β-Ga2O3 [C2/m], Al on Ga's site next to Be on Ga's site, charge 0, spin 1/2, on the Ga site with 4 O at a mean 1.84 Å and the Ga site with 6 O at a mean 2.00 Å, about C1 symmetry, nucleus: Ga with 6 O at 1.92 to 2.08 Å, 2.08 Å from the atom with the most spin, the higher in isotropic coupling's size of 2 such by DD-PBE0 on HSE06 geometries -> ⁶⁹Ga quadrupolar coupling constant CQ 19.5 MHz, Voronoi spin population of the atom -0.007 electrons
β-Si3N4(0001) with 6.0 NH2 and 6.0 NH per nm², band of the antisymmetric Si-C stretch of CH3 bonded to Si (mixed with the rock of CH3 bonded to Si; the lower in wavenumber of 2 such; one mode per cell) at the reacting site after the step N-H* + SiMe2(NMe2)2 → N-SiMe2(NMe2)* + HNMe2, 1.5 nm² cell by r2SCAN+rVV10 (remark: not checked against measurements; the product may have lower forms) -> out-of-plane IR intensity per cell 0.0 km/mol
amorphous In-Ga-Zn oxide (In:Ga:Zn = 10:1:1), O atom (neighbours Zn at 1.88 Å (which has 4 O), In at 2.08 Å (6 O), Zn at 2.11 Å (5 O), In at 2.40 Å (6 O); 2.57 Å from the defect) at interstitial H (charge -1; as H on metal; nearest metals Zn at 1.8 Å, In at 1.9 Å, In at 2.9 Å, In at 3.3 Å and In at 3.4 Å) by DFT-r2SCAN (remark: not checked against measurements; a learned potential made the glass; the structure isn't a minimum in HSE06; usually not the lowest form at this charge; without the cell's charged background, about 0.2 eV higher per unit of positive charge; with the core hole its sign may differ) -> initial-state chemical shift of the O 1s binding energy from its mean in the defect-free film -0.60 eV, initial-state ΔBE(O 1s) vs. the same atom without the defect -0.57 eV
short-circuited metal-insulator-metal stack (metal: Mo(110), insulator: wurtzite Al0.67Sc0.33N(0001)), 8 cation planes thick, ordered alloy with zigzag chains of the rarer cation, bcc Mo strained to fit the film, single domain, with 1/3 O added for each outermost cation at its top interface, polarized toward the top interface by r2SCAN+rVV10 (remark: not checked against measurements; an interface reacted) -> zero-field OOP polarization of the mid-film geometry (layered-hexagonal ref.) 107.6 μC cm⁻², electric flux density D at mid-thickness of the film 108.4 μC cm⁻², out-of-plane strain εzz in the middle of the film (vs. bulk at the same in-plane lattice constants) 0.3 %
luzonite Ga3AlAs4 [P-43m], interstitial C, an ordered alloy, with the pure elements as reservoirs by DFT-HSE06 (remark: a lower state may be missing; not checked against measurements) -> midgap formation energy 4.83 eV, preferred defect charge q with the electron chemical potential at mid-gap 0.00 e, formation energy in the +1 charge state with the Fermi level at the valence band maximum 4.46 eV, formation energy in the 0 charge state with the Fermi level at the valence band maximum 4.83 eV, formation energy in the -1 charge state with the Fermi level at the valence band maximum 5.87 eV, formation energy in the -2 charge state with the Fermi level at the valence band maximum 7.51 eV
ZnInGaO4 [R3m, rhombohedral], strontium replacing zinc, 1 × 10²⁰ neutral defects per cm³, ordered configuration, averaged over crystal directions by PBEsol (partly with r2SCAN force constants) + T-matrix and Boltzmann transport (remark: the same calculation in r2SCAN missed its lab check; the real, disordered material conducts heat much less well; probably a little high, from the phonon mesh) -> suppression of the phonon thermal conductivity at room temperature 33 %, thermal resistivity increment ΔW (300 K) 21 m K/kW
C-type Y2O3, complex formed by calcium replacing yttrium and fluorine replacing oxygen, charge +1, spin 1/2, on the Y site with 6 O at a mean 2.28 Å, about C1 symmetry, nucleus: O with 4 Y at 2.22 to 2.38 Å, 2.97 Å from the atom with the most spin by PBEsol on HSE06 geometries -> ¹⁷O isotropic hyperfine coupling constant -5.45 MHz, ¹⁷O anisotropic HFCC A_aniso (A∥ = A_iso + 2A_aniso) -12.6 MHz, e²qQ/h for ¹⁷O 1.26 MHz, Voronoi spin population of the atom 0.082 electrons
amorphous In-Ga-Zn-O (In:Ga:Zn = 3:1:2), In atom (neighbours O at 2.08, 2.17, 2.18, 2.24 and 2.26 Å; H at 1.96 Å; nearest metal In at 3.16 Å; 1.96 Å from the defect) at an O vacancy holding two H (charge +2; as one H on metal and a hydroxyl; the missing O was bonded to 4 In; nearest metals In at 2.1 Å, In at 2.3 Å, In at 2.3 Å, In at 2.6 Å and Ga at 3.5 Å) by HSE06 ΔSCF on r2SCAN geometries (remark: not checked against measurements; a learned potential made the glass; without the cell's charged background, about 0.2 eV higher per unit of positive charge) -> ΔBE(In 3d) relative to the In mean in the defect-free film -0.11 eV